HSEsol gives an indium substitutional on hafnium paired with a vacancy on the oxygen sublattice in m-HfO2 (most stable configuration of each charge state) (remark: the supercell may bias an open shell's anisotropy; not checked against measurements) a lowest eigenvalue of the elastic dipole tensor in charge state +2, with the Fermi level at the VBM (positive for lattice expansion) of -0.5 eV, a second-largest principal value of the elastic dipole tensor P_ij at q = +2 with the Fermi level at the valence band edge (positive sign for expansion) of 2.0 eV and a largest principal value of the elastic dipole tensor in charge state +2 with the Fermi level at the VBM (positive for lattice expansion) of 6.9 eV.